First-principles data

- interstitial Mo in a-C:H (36 at.% H), charge q = 0, average of all cells: DFT-r2SCAN (remark: the glass is a bond-switching model; an electronic state is unsure) strain energy of the glass (at the start of migration) 4.96 eV